monoclinic C₁₀H₁₀O₆ in C2/c by r2SCAN+rVV10 -> electron m* (∥ c) 2.5 m0
FrNaCdSe2 in I-4m2 by r2SCAN+rVV10 -> effective hole mass parallel to the ab plane 2.7 m0, hole mass parallel to the c-axis 0.54 m0
monoclinic Sr₈AgGa₂ in C2/m by DFT-r2SCAN -> C46 2.0 GPa
tetragonal Mg₄RhPd in P4/mmm by DFT-r2SCAN -> ρλ product along the least favorable axis 13.2 ×10⁻¹⁶ Ω m²